| compound | system | method | remark | result |
|---|---|---|---|---|
| adsorbed CH3C(C)CHCC on Ru(0001) | - | rev-vdW-DF2 | this method missed its lab check | ΔE_form (ref. CH4(g) and H2(g)) 5.49 eV |
| CHCHCHC(CH)CHC adsorbed on the Rh(111) surface precovered with 4.0 × 10^14 CO/cm² | 1.01 nm² surface supercell | RPBE//rev-vdW-DF2 | the same calculation in rev-vdW-DF2 missed its lab check on clean surfaces | ΔE_form (ref. CH4(g) and H2(g)) 9.50 eV; ΔE_ads relative to the clean surface (positive = weaker adsorption) 0.13 eV |
| single H2O inserted as an intact molecule or an OH pair into an a-InGaZnO4 model cooled at 3 K/ps | at a site beside a void where it rests at charge 0 as a whole molecule, with O bonded to Zn at 2.08 Å, Fermi level at the conduction band minimum, against water vapour | HSE06 | a learned potential made the glass; not checked against measurements, and a related check on crystals missed; without dispersion; one site in one model | defect formation energy E^f[X^q] for q = 0 -0.12 eV |
| CH2N adsorbed on Mo(321) | - | r2SCAN+rVV10//rev-vdW-DF2 | the same calculation in rev-vdW-DF2 missed its lab check | reaction energy to form it from the gases CH4, NH3 and H2 -0.32 eV |